At the DFT-r2SCAN level, Cd₇In₃O₂ (Cmmm) shows a ρ_calc of 7.412 g/cm3, an average nearest-neighbor distance ⟨dNN⟩ of 2.531 Å, a unit-cell edge length a of 5.032 Å, a cell length b of 29.66 Å, a c-axis lattice parameter of 3.492 Å and an average distance from the Cd site to its first coordination shell of 2.436 Å.
According to DFT-r2SCAN, TiTaMoCo (Imm2) has a ρ_calc of 10.40 g/cm3, an average nearest-neighbor distance ⟨dNN⟩ of 2.669 Å, a unit-cell edge length a of 3.158 Å, a cell length b of 4.337 Å, a c-axis lattice parameter of 8.948 Å and an average nearest-neighbor distance at the 14-coordinate Ta site of 2.893 Å.
At the DFT-r2SCAN level, Ta₂TiO₆ (Cm) shows a ρ_calc of 8.153 g/cm3, an average nearest-neighbor distance ⟨dNN⟩ of 1.968 Å, a unit-cell edge length a of 9.047 Å, a cell length b of 6.785 Å, a c-axis lattice parameter of 7.414 Å and a ∠(a, c) of the conventional cell of 115.1 °.
At the DFT-PBEsol level, SrBaHfVO₆ (F4̄3m) (spins alternating (111) planes) shows a ρ_calc of 7.197 g/cm3 and an average nearest-neighbor distance ⟨dNN⟩ of 2.119 Å.
At the DFT-PBEsol level, CrNi₂AuN (P4/mmm) (remark: not the ground state) shows a ρ_calc of 11.25 g/cm3, an average nearest-neighbor distance ⟨dNN⟩ of 2.066 Å, a unit-cell edge length a of 3.857 Å, a c-axis lattice parameter of 3.773 Å and an average nearest-neighbor distance at the 2-coordinate Ni site of 1.928 Å.
At the r2SCAN+rVV10 level, PdP₂F₁₂ (P1̄) shows a ρ_calc of 3.812 g/cm3, an average nearest-neighbor distance ⟨dNN⟩ of 1.649 Å, a unit-cell edge length a of 4.922 Å, a cell length b of 5.021 Å, a c-axis lattice parameter of 8.061 Å and an average nearest-neighbor distance at the 6-coordinate P site of 1.636 Å.
At the DFT-r2SCAN level, Al₃NAs₂ (Imm2) shows a ρ_calc of 3.814 g/cm3, an average nearest-neighbor distance ⟨dNN⟩ of 2.097 Å, a unit-cell edge length a of 3.692 Å, a cell length b of 11.22 Å, a c-axis lattice parameter of 5.146 Å and an average distance from the Al site to its first coordination shell of 1.988 Å.
According to DFT-HSE06, KMg₄Bi₃ (R3̄m) has a ρ_calc of 4.906 g/cm3, an average nearest-neighbor distance ⟨dNN⟩ of 2.964 Å, a unit-cell edge length a of 4.822 Å, a c-axis lattice parameter of 38.48 Å and an average distance from the Bi site to its first coordination shell of 2.983 Å.